Compound	Space group	System	Method	Result
C₁₂H₁₂N₂Te₂	P1̄	at 2 GPa	LDA	CBM effective mass 0.80 m_e
Y₃Co₄As₄	Immm	-	HSE06	density of electronic states g(E) within roughly 0.4 eV on either side of the Fermi level 0.298 states/eV per atom